At the optB88-vdW level, AlSbTeS2 in Cmc21 shows a calculated band gap of 1.1 eV.
At the r2SCAN level, ScMo(BO₃)₂ in R3̄, #148 shows a calculated band gap of 2.3 eV.
At the HSE06+D3 level, Ag2PtO2 in Immm shows a calculated band gap of 1.4 eV.
At the HSE06 level, Mg₂(NO₃)(OH)₃ in P2₁, #4 shows a calculated band gap of 5.3 eV.
At the HSE06 level, Pd3SnO8 in Pm shows a calculated band gap of 2.5 eV.
At the r2SCANh level, MgCdZn₂Si₃As₆S in P1, #1 shows a calculated band gap of 2.3 eV.
At the HSE06 level, SrSi(BO₃)₂ in R3̄, #148 shows a calculated band gap of 7.5 eV.
According to r2SCANh, BaAu2O4 in I41/a has a calculated band gap of 2.8 eV.
At the r2SCAN+U level, Li₂CrVO₄ in P2/m, #10 shows a calculated band gap of 1.1 eV.
According to r2SCAN, Nb2GaC MAX phase in P63/mmc has a calculated band gap of 0.0 eV.
According to HSE06, CaHf₂O₅ in P2₁/c, #14 has a calculated band gap of 5.4 eV.
At the r2SCAN level, hafnium oxide in Pbca, #61 shows a calculated band gap of 4.6 eV. Experimentally, HfO2 (phase not stated) has a band gap of 5.65 eV (300 K).